{"compound": "tetragonal La2Ni3RuSi4", "space_group": "P-4m2, no. 115", "system": "neutral Si_{Ni} (4-fold site), 30-atom supercell", "method": "HSE12s", "DOS near EF (about ±0.4 eV) [states/eV per atom]": 0.370}
{"compound": "hexagonal CScSnZr", "space_group": "P-6m2, no. 187", "system": "neutral Zr_{Sc}, 32-atom supercell", "method": "PBEsol", "DOS near EF (about ±0.4 eV) [states/eV per atom]": 0.328}
{"compound": "monoclinic CuS8W2Zn", "space_group": "C2, no. 5", "method": "LDA", "DOS near EF (about ±0.4 eV) [states/eV per atom]": 0.360}
{"compound": "tetragonal Hf4PSi", "space_group": "P4/mcc, no. 124", "method": "r²SCAN+SOC", "DOS near EF (about ±0.4 eV) [states/eV per atom]": 0.364}